According to SevenNet-0 (machine-learned potential), a neutral Rh-on-Ti antisite in TiRh7 (Fm-3m) (32-atom cell, Ti-rich) has a formation energy E_f of 3.3 eV.

According to rev-vdW-DF2, a WTa3HfC5(110) slab (I4mm) (film thickness 4.5 Å) (remark: doubtful: it includes the strain energy of another functional's geometry) has a surface formation energy of 2.1 J/m^2.

According to SevenNet-l3i5 (machine-learned potential), a Zn2MgS3(010) slab (Imm2) (film thickness 11.6 Å) has a surface formation energy of 0.4 J/m^2.

According to BEEF-vdW, Al2BaPo4 (I422) has a directionally averaged hole effective mass (harmonic mean) of 0.252 m0.

At the PET-OMat-S (machine-learned potential) level, HfZrAg2 (Cmm2) shows an elastic constant C44 of 72.73 GPa, an isotropic Poisson ratio (VRH) of 0.304, an aggregate compressional wave velocity V_P of 4.083 km s⁻¹, a transverse sound velocity v_t of the polycrystalline aggregate of 2.168 km s⁻¹ and an elastic Debye temperature θ_D of 265.9 K.

According to PET-OMat-S+D3(BJ) (machine-learned potential), AgYSrSSe2 (Cmcm) has a lowest Γ-point phonon frequency excluding acoustic modes (imaginary reported as negative) of 53.60 cm^-1.

According to TM, an AlCuGe(110) slab (F-43m) (film thickness 6.1 Å) (remark: doubtful: it includes the strain energy of another functional's geometry) has a surface formation energy of 1.3 J/m^2.

According to GGA-PBEsol, Na substituting for Hf in HfTa3C2 (P-3m1) (25% Na) has a density of states N(E) averaged over approximately E_F ± 0.4 eV of 0.552 states/eV per atom.